Q: What does r2SCAN give for Zr4BN3 [R-3m]?
A: The density is 6.82 g/cm³, the energy above competing phases is 87 meV/atom, the cohesive energy is 7.01 eV/atom and the states at Fermi level is 0.26 per eV per atom.

Q: What does r2SCAN give for Ga2Fe3Ge4 [Cmcm]?
A: The bulk modulus is 109 GPa.